{"compound": "Ag8S3O", "space_group": "F-43m", "method": "HSEsol", "remark": "doubtful: it includes the strain energy of another functional's geometry", "energy of mixing from Ag2O and Ag2S in the Pn-3m structure [meV/atom]": 30.54}
{"compound": "Ag8SO3", "space_group": "F-43m", "method": "r2SCAN0+D4", "remark": "doubtful: it includes the strain energy of another functional's geometry", "energy of mixing from Ag2O and Ag2S in the Pn-3m structure [meV/atom]": 27.88}